B3N2P (space group Cm) by MACE-MPA-0+D3(BJ) (machine-learned potential) (remark: doubtful: it relaxed to a cell whose proportions differ from the given one's by over 8%) → V/N 8 Å³/atom
La2MnNiO6 (lanthanum manganese nickel oxide) (space group Fm-3m) by DFT-r2SCAN → unit cell dimension a 7.697 angstrom, density 7.100 g/cm^3, nearest-neighbor distance averaged over all atoms 2.058 angstrom
MoSeTe (space group R3m), +1.2% biaxial strain in the (0001) plane by PET-OMat-S+D3(BJ) (machine-learned potential) → lowest ω_opt(Γ) (< 0 if imaginary) 138.0 cm^-1
Y2InGaO6 (yttrium indium gallium oxide) (space group P-3m1) by MACE-MPA-0 (machine-learned potential) (remark: without LO-TO splitting) → highest Γ-point phonon frequency 619 cm^-1
SnC (space group P63mc) by DFT-r2SCAN → calculated minimum direct band gap 1.073 eV
GaAlPAs (space group Pmm2), -0.5% (001) biaxial strain by MACE-MPA-0 (machine-learned potential) → V/N 22 Å³/atom
2H-Ag by DFT-r2SCAN → DOS within ~0.2 eV of EF 0.276 states/eV per atom
InGa2P3 (space group P3m1) by HSE06@PBE → calculated energy gap 1.5 eV
ordered Hf0.5Zr0.5O2 (space group P2_1) by PET-OMAD-S (machine-learned potential) → V/N 11 Å³/atom
intermetallic TaWCo6 (space group P-6m2), -3.6% (11-20) biaxial strain by DFT-PBEsol (remark: doubtful) → ⟨σ∥⟩ (tension positive) -20.16 GPa
Cu2CoSnSe4 (copper cobalt tin selenide) (space group C2) by DFT-PBE → formation energy per atom -0.2 eV/atom
Cu6TeSe5 (space group P3m1), -1% biaxial strain in the (0001) plane by DFT-PBE → strain component in the direction normal to (0001) 0.573 %